First-principles data

Calculations on MnPtS4 (P2/m) with DFT (r2SCAN) yield a maximum spin magnetic moment on a single atom of 3.190 Bohr magnetons.
Calculations on H4MnO2Br2 (C2/m) with HSEsol (remark: not the ground state) yield a maximum spin magnetic moment on a single atom of 4.578 Bohr magnetons.
Calculations on a freestanding sheet of SnGeRhVTe6 with DFT (r2SCAN) yield a maximum spin magnetic moment on a single atom of 1.896 Bohr magnetons.
With DFT (PBEsol), we obtain for a neutral V_Cd center in CdZnSeTe (R3m) (periodic cell with 28 atoms) a maximum spin magnetic moment on a single atom of 0.001 Bohr magnetons.
With DFT (PBEsol), we obtain for a neutral Cd_S center in CdBe3SSe3 (R3m) (periodic cell with 32 atoms) a maximum spin magnetic moment on a single atom of 0.192 Bohr magnetons.
Calculations on a Ga_Ge center in alpha-quartz GeO2 (16.7% Ga doping) with WC (remark: doubtful: the result may owe much to the strain of another method's geometry) yield a maximum spin magnetic moment on a single atom of 0.342 Bohr magnetons.
With DFT (PBE), we obtain for EuCd2As2 (P-3m1) a maximum spin magnetic moment on a single atom of 6.599 Bohr magnetons.
Calculations on a F_O center (4-fold site) in Sr2GaTaO6 (I4/m) (on 1 of 18 sublattice sites) with DFT (r2SCAN) (remark: doubtful) yield a maximum spin magnetic moment on a single atom of 0.355 Bohr magnetons.